Simulation summary

CrAlInF6 in No. 5 by r²SCAN+U => magnetic moment on the chromium atom 3.15 μ_B
Be2ReTa2 in No. 127 by r2SCAN => C_abs/V of a small sphere in water (400–700 nm) 10 μm²/μm³, C_abs/V of a small sphere in water (700–1350 nm) 4.3 μm²/μm³
Ga3Zn2Y2 in No. 63 by r2SCAN => Bader partial charge averaged over Y sites 1.62 e, Bader partial charge averaged over Zn sites -0.27 e, Bader partial charge averaged over Ga sites -0.90 e
SnGa6Mg in No. 123 by r2SCAN => ⟨V_Bader⟩(Mg) 6.3 Å³, ⟨V_Bader⟩(Ga) 20.7 Å³, ⟨V_Bader⟩(Sn) 23.4 Å³
WTa2B2 in No. 127 by r2SCAN => ħω_p 3.20 eV, RMS Fermi velocity 5.07 ×10⁵ m/s, product of resistivity and mean free path 25.7 ×10⁻¹⁶ Ω m², minimum plasma energy ħω_p 2.94 eV, Drude plasma energy (maximum over directions) 3.67 eV, ρλ product along the best axis 18.7 ×10⁻¹⁶ Ω m²
AgAsF6 in No. 148 by r2SCAN => ⟨V_Bader⟩(Ag) 20.2 Å³, ⟨V_Bader⟩(As) 5.1 Å³, ⟨V_Bader⟩(F) 14.4 Å³
Mg2Ni3Al in R-3m by r2SCAN (remark: metallic, and in good metals electrons carry most of the heat) => Wiedemann–Franz electronic thermal conductivity at 300 K 80 W/m-K, B/G 1.68, longitudinal elastic wave velocity (vl) 6.54 km/s, sound velocity vT (shear mode) 3.77 km/s, mean acoustic wave velocity 4.18 km/s, ΘD 522 K, amorphous limit of the lattice thermal conductivity 1.4 W/m-K
DyCeK2Se4 in No. 10 by r²SCAN+rVV10 => Dy–Se nearest-neighbor distance 2.88 Å, Ce–Se nearest-neighbor distance 2.97 Å, K–Se nearest-neighbor distance 3.25 Å
MgZn2Ga3 in Cmmm by r2SCAN => E_f 0.01 eV per atom
In2ZnSe2S2 in No. 1 by r²SCAN+rVV10 => elastic stiffness constant C11 53.6 GPa, elastic stiffness constant C12 34.7 GPa, elastic stiffness constant C13 31.3 GPa, elastic stiffness constant C22 55.8 GPa, elastic stiffness constant C23 31.4 GPa, elastic stiffness constant C33 58.3 GPa
Zn4Pt5Rh in No. 123 by r2SCAN => Bader partial charge averaged over Rh sites 0.24 e, Bader partial charge averaged over Pt sites -0.58 e, Bader partial charge averaged over Zn sites 0.66 e
SnPdMgSc in No. 216, 119Sn Mössbauer spectrum by r2SCAN => Sn Mössbauer isomer shift with respect to CaSnO3 or SnO2 1.95 mm/s, Sn quadrupole splitting 0.00 mm/s